With r2SCAN+U shifted to the HSE06 gap, we obtain for trigonal MnInPaO<sub>6</sub> in P312, trigonal a n<sub>∞</sub> of 2.27, an electronic part of the relative permittivity (ε<sub>el</sub>) of 5.14, an optical constant n at 589 nm of 2.37, a long-wavelength refractive-index anisotropy of 0.010, a double refraction for 589 nm light of 0.009 and a V-number of 17.
Calculations on β′-lithium nickel phosphate with r2SCAN+U yield an electron occupation of the 3d subshell per nickel atom of 8.2, a centre of gravity of the occupied Ni 3d states with respect to the top of the valence band of -2.67 eV, an electron occupation of the 3p subshell per phosphorus atom of 1.1, a centre of gravity of the occupied P 3p states with respect to the top of the valence band of -5.70 eV, an electron occupation of the 2p subshell per oxygen atom of 5.1 and a centre of gravity of the occupied O 2p states with respect to the top of the valence band of -3.45 eV.